[PET-MAD-S 1.6 (machine-learned potential)] CsNaCd2Sb2 (space group P-3m1), uniaxial strain ∥ [1-100]: -3%: strain energy = 4.129 meV atom⁻¹, σ (uniaxial, tension positive) = -1.419 GPa
[r²SCAN+D3(BJ)] ordered W0.5Mo0.5Se2 (space group Amm2): formation energy = -0.68 eV atom⁻¹